First-principles data

cleavage of the Si–O bond in the Ga silicate model cluster Si(OH)3-OGa(OH)2(H2O) by aqueous HF, 3 added explicit waters, c(etchant) = 1 mol/L, along the associative path; ωB97M-V/C-PCM//B3LYP-D4 (remark: this method missed its lab check; includes the metal's uptake of water; the metal may hold too few waters; forms with a further bridge, which can be much lower, were left out); reactant-complex free energy at 25 °C, referenced to the free reactants -14.8 kJ/mol
gaseous BMe3(PH3), name: trimethyl(phosphine)boron; binary-encounter-Bethe (BEB) theory on G0W0 levels//ωB97X-D3(BJ) (remark: not checked against measurements); ionization rate constant K_iz for Maxwellian electrons at T_e = 2 eV 4.2e-16 m³/s; ionization rate constant K_iz for Maxwellian electrons at T_e = 3 eV 3.6e-15 m³/s; ionization rate constant K_iz for Maxwellian electrons at T_e = 5 eV 2.4e-14 m³/s; ionization rate constant K_iz for Maxwellian electrons at T_e = 10 eV 1.3e-13 m³/s
amorphous In-Ga-Zn-O (In:Ga:Zn = 5:1:6), O atom (bonded to 1 In and 3 Zn; 3.43 Å from the defect) at an O vacancy holding one H (charge +1; as H on metal; the missing O was bonded to 1 In and 2 Zn; nearest metals Zn at 1.9 Å, Zn at 2.0 Å, In at 2.3 Å, Zn at 2.8 Å and Zn at 3.1 Å); LAK on r²SCAN geometries (remark: such values missed their lab check; a learned potential made the glass; includes a lasting rearrangement of the glass); electric quadrupole coupling constant C_Q of the O-17 nucleus 1.92 MHz
pristine Rh(111), ordered monolayer of the phosphonic acid C6H2F5O3P (R-PO(OH)2 → RPO3H* + ½ H2, R = pentafluorophenyl); BEEF-vdW on rev-vdW-DF2 geometries (remark: this kind of calculation missed its lab check); surface density that minimises the energy per adsorbed molecule (2.68, 3.22 and 4.02 compared) 4.02 molecules/nm²
hydroxylated monoclinic HfO2(001), with 7.6 bridging OH per nm², C atom (in C9H17N2Zr; bonded to H, 2 C and Zr; one of 5 alike) of the adsorbed product of the step O-H* + ZrCp(NMe2)3 → O-Zr(C5H5)(NMe2)2* + HNMe2, coverage 0.95 per nm²; r²SCAN+rVV10 (remark: the product may have lower forms); C–H bond length 1.08 Å; bonded C–C distance 1.41 Å; C–Zr bond length 2.58 Å; height z (z = 0 at the top heavy atom of the adsorbate-free surface) 2.8 Å
hexagonal AlN (P63mc, No. 186), substitutional C on the Al site at a pure-screw threading dislocation (b = c), b = [0001], line direction [0001], lowest-energy core found, one defect every 10.0 Å along the line; HSE06 on r²SCAN geometries (remark: the same calculation in r2SCAN missed its lab check in Si); defect–dislocation binding energy at E_F = E_V + 1.8 eV, positive for attraction 5.70 eV; defect–dislocation binding energy at E_F = E_V + 3.94 eV, positive for attraction 6.94 eV
isolated Ni adatom at the B-type step (triangular microfacet) on Os(0001); PBEsol (remark: the same calculation in r2SCAN+rVV10 missed its lab check on metal adatoms); adsorption energy at the step foot, relative to the free atom (negative = bound) -5.525 eV
single In-for-Si substitution 3.4 Å under the mixed Si–Ti termination of TiSi(210), b < c < a setting; BEEF-vdW on rescaled rev-vdW-DF2 geometries (remark: the same calculation in rev-vdW-DF2 missed its lab check on pure metals); energy change on replacing one silicon atom with indium drawn from gaseous InH3 less 3/2 H2, the removed atom going to solid silicon 0.67 eV; segregation energy E_seg with respect to the same type of site at a depth of 5.0 Å (negative if this site is favoured) 0.14 eV
non-crystalline In-Zn oxide of metal composition In:Zn = 1:2, O atom (bonded to 1 In and 3 Zn; 3.75 Å from the defect) at interstitial H (charge -1; as a hydroxyl; nearest metals Zn at 2.5 Å, In at 2.8 Å, Zn at 2.9 Å, Zn at 3.1 Å and In at 3.1 Å); HSE06 on r²SCAN geometries (remark: such values missed their lab check; a learned potential made the glass; it may ionize in a larger cell; metals trap two of the electrons, and in HSE06 such forms are almost never as stable as charge +1); electric quadrupole coupling constant C_Q of the O-17 nucleus 2.03 MHz
amorphous Ga2O3, Ga atom (neighbours O at 1.82, 1.83, 1.98, 2.01 and 2.22 Å; nearest metal Ga at 2.82 Å; 2.66 Å from the defect) at an O vacancy (charge +2; the missing O was bonded to 3 Ga; nearest metals Ga at 2.4 Å, Ga at 2.7 Å, Ga at 2.8 Å, Ga at 3.0 Å and Ga at 3.0 Å); r²SCAN (remark: such values missed their lab check; a learned potential made the glass); ⁷¹Ga quadrupole coupling constant (C_Q) -34.5 MHz; asymmetry parameter η of the electric field gradient tensor 0.64
amorphous In-Ga-Zn-O (In:Ga:Zn = 3:1:2), O atom (bonded to 2 In and 2 Zn; 3.91 Å from the defect) at interstitial H (charge +1; as a hydroxyl; nearest metals Zn at 2.4 Å, In at 2.5 Å, Zn at 2.7 Å, In at 2.8 Å and Ga at 2.8 Å); HSE06 on r²SCAN geometries (remark: such values missed their lab check; a learned potential made the glass); electric quadrupole coupling constant C_Q of the O-17 nucleus 1.53 MHz
O vacancy near the SiO2/4H-SiC(11-20) interface, 1.2 Å into the amorphous SiO2 from interface 1, total charge 0, reaction: Si-Si + H2 → Si-H + H-Si; r²SCAN (remark: one path at one site in one model; not checked against measurements); forward activation energy 1.55 eV; reverse activation energy 2.22 eV; ΔE = E_final − E_initial -0.67 eV
wurtzite GaN with Sr on 8.33% of the cation sites and Hf on 8.33% of the cation sites, stress-free, one quasi-random Ga40Sr4Hf4N48 cell, uniform polarization reversal through the layered hexagonal structure; HSE06 on r²SCAN+rVV10 geometries; calculated VBM–CBM gap (at the transition state) 2.22 eV
La-Mo co-doped m-Hf0.5Zr0.5O2 (P21/c), 12.5 cat% La and 6.25 cat% Mo, zero pressure, one Hf13Zr13La4Mo2O64 SQS; PBEsol (remark: not checked against measurements; the monoclinic phase is strongly distorted); calculated VBM–CBM gap (counting any defect levels) 2.07 eV
a free-standing (001) film of 6 cation layers cut from antipolar orthorhombic (Pbca) ZrO2, indexed on a 10.1 × 5.3 × 5.1 Å cell, bare, doped with 2 La for Zr and 1 O vacancy per 53 Å² cell, dopants in the outermost cation layer; r²SCAN+rVV10 (remark: not checked against measurements); average change in bond vectors upon doping, cation layer 1 counted from the surface near the dopants 0.79 Å; average change in bond vectors upon doping, cation layer 2 counted from the surface near the dopants 0.29 Å; average change in bond vectors upon doping, cation layer 3 counted from the surface near the dopants 0.08 Å; average change in bond vectors upon doping, cation layer 4 counted from the surface near the dopants 0.04 Å; average change in bond vectors upon doping, cation layer 5 counted from the surface near the dopants 0.02 Å; average change in bond vectors upon doping, cation layer 6 counted from the surface near the dopants 0.01 Å
gaseous Al(NCO)2, name: bis(isocyanato)aluminium; binary-encounter-Bethe (BEB) theory on G0W0 levels//ωB97X-D3(BJ) (remark: not checked against measurements); incident electron energy at maximum ionization cross section 84 eV
2H-MoSe2, cobalt interstitial (Co_i); DD-RSH-CAM (remark: a lower state may be missing; less sure for a partly filled d or f shell; this method missed its lab check); (2+/+) defect level above the top of the valence band 0.65 eV; (2+/+) defect level below the bottom of the conduction band 0.73 eV
wurtzite GaN (P63mc), As on N's site next to Mg on Ga's site, charge 0, spin 1/2, about C3v symmetry, nucleus: Mg with 4 N at 1.99 to 2.46 Å and 1 As at 2.52 Å, part of the defect, 2.52 Å from the atom with the most spin; PBEsol on HSE06 geometries; ²⁵Mg nuclear quadrupole coupling constant 19.6 MHz; integrated spin magnetization in the atom's Voronoi volume 0.049 electrons
monoclinic ZrO2, tantalum on the zirconium site (TaZr), charge 0, spin 1/2, about C1 symmetry, nucleus: Zr with 7 O at 2.06 to 2.27 Å, 3.47 Å from the atom with the most spin; PBEsol on HSE06 geometries (remark: hardly checked against measurements for such a metal; the isotropic part lacks core polarization); b(⁹¹Zr) (axial hf coupling, A∥ = a + 2b) -1.04 MHz
reaction Si2Cl6* → 2 SiCl3* on Co/Si-terminated CoSi(100) precovered with 20.5 Co per nm², supercell area of 1.17 nm²; harmonic transition-state theory on optB88-vdW//rev-vdW-DF2 (remark: the same calculation in rev-vdW-DF2 missed its lab check on clean surfaces' barriers; it may split as it lands; the path may rise further; only an estimate, as no saddle converged; may be too fast, as any rise to the separated fragments isn't counted; further bonds break past the saddle); log10(k_1/s⁻¹), forward step, T = 200 °C 12.0; log10(k_1/s⁻¹), forward step, T = 300 °C 12.1; log10(k_1/s⁻¹), forward step, T = 400 °C 12.1
amorphous In-Ga-Zn-O (In:Ga:Zn = 1:2:1), random atom, in the absence of defects; HSE06 ΔSCF on r²SCAN geometries (remark: not checked against measurements; a learned potential made the glass); site-averaged Ga 2p CLS (16 sites, site BE minus mean Ga BE in the defect-free film) 0.11 eV; shift in Ga 2p core-electron binding energy (ΔCEBE) from the Ga average of the film without defects, minimum of 16 sites -0.34 eV; Ga 2p core-level shift (CLS) from the mean Ga 2p BE of the defect-free film, maximum across 16 sites 0.54 eV; dispersion (1 s.d.) of gallium 2p core-level shifts among 16 sites 0.22 eV; Ga 2p core-level shift (CLS) averaged over the 11 sites with 4 O as bonded neighbours and referenced to the mean Ga binding energy in the defect-free film 0.13 eV; Ga 2p core-level shift (CLS) averaged over the 5 sites with 5 O as bonded neighbours and referenced to the mean Ga binding energy in the defect-free film 0.05 eV
pristine Cu(100), surface Cu atom (bonded to 8 Cu, and to Hf of the adsorbate; 0.3 Å below the adsorbate-free surface's top heavy atom) beside intact adsorbed HfCl4, adsorbate coverage of 0.99 per nm²; r²SCAN ΔSCF on r²SCAN+rVV10 geometries (remark: its lab check passed, but had no case like this); E_B(Cu 2p3/2) (E_F = 0, calibrated to one experimental line) 933.28 eV; Cu 2p3/2 core-level shift with respect to the substrate line 0.48 eV; Cu 2p3/2 XPS shift due to initial-state effects, measured from the substrate's own peak 0.71 eV; relaxation contribution to the Cu 2p3/2 chemical shift with respect to the substrate peak -0.23 eV
hexagonal BN, beryllium–beryllium defect pair (BeB–BeB), at the measured lattice, charge +1, spin 3/2, about C1 symmetry, nucleus: Be with 3 N at 1.54 to 1.58 Å, part of the defect, 1.58 Å from the atom with the most spin; r²SCAN on HSE06 geometries; isotropic part of the beryllium-9 hyperfine coupling tensor 2.32 MHz; dipolar hyperfine coupling constant T of ⁹Be (A∥ = a_iso + 2T) -0.57 MHz; ⁹Be quadrupole coupling constant 2.29 MHz; integrated spin magnetization in the atom's Voronoi volume 0.009 electrons
ligand-exchange pathway from HfHI3 + BH3 to HfH2I2 + BH2I in the gas phase; ωB97M-V//ωB97X-D3(BJ) (remark: not checked against measurements); molar reaction enthalpy Δ_rH at T = 298 K 121.1 kJ/mol; molar Gibbs energy change on reaction at 100 °C and a pressure of 1 bar 110.4 kJ/mol; molar Gibbs energy change on reaction at 200 °C and a pressure of 1 bar 106.7 kJ/mol; molar Gibbs energy change on reaction at 300 °C and a pressure of 1 bar 102.8 kJ/mol; molar Gibbs energy change on reaction at 400 °C and a pressure of 1 bar 98.8 kJ/mol
a 3-atom Nb cluster on a free monolayer of MoS2, with one top S in 16 missing, lowest form found, unreacted with the surface; rev-vdW-DF2 (remark: the same calculation in r2SCAN+rVV10 missed its lab check; rests on an intact structure that is metastable against reacting with the surface; the flat form isn't level); formation energy per atom with respect to bulk metal 1.98 eV
stepped Ir(211) with one Ir atom at a depth of 4.6 Å replaced by Nb; BEEF-vdW on rescaled rev-vdW-DF2 geometries (remark: the same calculation in rev-vdW-DF2 missed its lab check on pure metals); formation energy of substitutional Nb on the Ir site (referenced to the elemental solids) -1.81 eV
Cl-substituted a-InGaZnO4 (initially bare, 7.7 O nm⁻² replaced, 2 Cl for each), removal of one surface atom as InCl3(g), 1.16 nm² supercell; rev-vdW-DF2//r²SCAN+rVV10 (remark: not checked against measurements; a rebuilt layer, which a real surface needn't reach; an upper bound; one patch of a glass that a learned potential made); energy required for removal at the least strongly held site found, any ligands being taken from the surface 1.60 eV
α-cristobalite SiO2(101) surface with 4.9 single silanol groups per nm², band of the Si-O stretch of O bonded to Hf and Si (mixed with the Hf-O stretch of O bonded to Hf and Si; one mode per cell) at the reacting site after the step Hf-O-H* + AlMe3 → Hf-O-AlMe2* + CH4 (earlier: HfCl4 binds at O-H and loses Cl as HCl, then H2O replaces the grafted group's Cl with OH, releasing HCl (three times)), 1.6 nm² surface cell; rev-vdW-DF2 (remark: such values missed their lab check in r2SCAN+rVV10; the product may have lower forms); vibrational frequency in the harmonic approximation 991 cm^-1
aqueous-phase reaction of F⁻ with the zirconium silicate model cluster SiF3–OZr(OH)3 that breaks the Si–O bond, 3 added explicit waters, c(etchant) = 1 mol/L, along the associative path; ωB97M-V/SMD//B3LYP-D4 (remark: this method missed its lab check; includes the metal's uptake of water; the metal may hold too few waters; forms with a further bridge, which can be much lower, were left out); relative Gibbs energy of intermediate 3 (adduct, 25 °C, separated reactants = 0) -62.0 kJ/mol; free energy of the Si–O bond-breaking transition state TS4 relative to the isolated reactants at 25 °C -23.3 kJ/mol; relative free energy of the product complex (PC) at 25 °C, with the sum of the isolated reactants set to zero -39.7 kJ/mol
the reaction Ru(CH3CH(CH2)CH3)Cl(CO)3* → Ru(CH3C(CH2)CH3)Cl(CO)3* + H* on Al/Ru-terminated RuAl(110); harmonic transition-state theory on optB88-vdW//rev-vdW-DF2 (remark: the same calculation in rev-vdW-DF2 missed its lab check on barriers; a ligand is bound by another atom than usual); log10(k_1/s⁻¹), forward step, T = 200 °C 1.3; log10(k_1/s⁻¹), forward step, T = 300 °C 3.3; log10(k_1/s⁻¹), forward step, T = 400 °C 4.7; log10 of the reverse rate constant in s⁻¹ at 300 °C, per site at unit coverages -2.2
4H-SiC, oxygen–scandium defect pair (OC–ScSi), 4H polytype, charge -1, on the C site with 4 Si at 1.88 to 1.90 Å and the Si site with 4 C at 1.88 to 1.89 Å, atom: Sc with 1 O at 2.11 Å and 3 C at 2.12 to 2.28 Å, part of the defect; PBEsol ΔSCF on r²SCAN geometries (remark: such values missed their lab check, which had only other elements); Sc 2p binding energy minus that of scandium substituting for silicon in charge state -1 0.08 eV
ZrHfO4 (Pc, No. 7), titanium–hydrogen defect pair (Ti_Hf–H_i), polar orthorhombic phase, Hf and Zr in alternate (001) planes, charge 0, C1 symmetry, local vibrational mode: the 2nd highest of 3, a bend or wag of H across its bond to O; HSE06 at r²SCAN's lattice; vibrational frequency in the harmonic approximation 925 cm^-1